Calculated properties

Task: estimate the rVV10 result for a Si$_{P}$ center in H$_{3}$Sn$_{2}$PCO$_{3}$Cl$_{2}$ (P$\bar{1}$, no. 2) (1 out of 4).
Answer: unit-cell edge length a 4.790 angstrom, cell parameter along the b axis 6.786 angstrom, c lattice constant 12.52 angstrom, average distance from the impurity site to the 3 nearest atoms 1.661 angstrom and ΔV$_{atom}$/V$_{atom}$ 3.285 %

Task: estimate the DFT-r2SCAN result for Al$_{2}$Sc$_{6}$CN (I4/mmm, no. 139).
Answer: unit-cell edge length a 6.296 angstrom and c lattice constant 8.903 angstrom